formula	system	method	remark	nearest-neighbour Ag–F distance, charge state +3 [Å]	magnitude of the Ag displacement from its lattice site for defect charge +3 [Å]	nearest-neighbour Ag–F distance, charge state +2 [Å]	magnitude of the Ag displacement from its lattice site for defect charge +2 [Å]	nearest-neighbour Ag–F distance, charge state +1 [Å]	magnitude of the Ag displacement from its lattice site for defect charge +1 [Å]
rutile magnesium difluoride	point defect Ag_Mg	DD-RSH-CAM	this charge state isn't settled	1.81	0.00	1.85	0.01	2.01	0.01